formula  space group  system  functional  remark  electron capture barrier Eb (classical, CCD, initial charge state q = 0) [eV]  non-radiative electron-capture barrier by Marcus theory, starting from charge state 0 [eV]
monoclinic HfO₂  P2₁/c  N_{O}-N_{O} associate, 3-fold Hf-coordinated O site (mean distance 2.08 Å) and 3-fold Hf-coordinated O site (mean distance 2.08 Å), total magnetic moment 0 μB for q = 0 and 1 μB for q = -1, metastable configuration for q = -1  DD-r2SCAN  it has rearranged away from the named sites; one charge is never the lowest (negative U); such barriers missed their lab check, and real ones can be far lower  0.00  0.00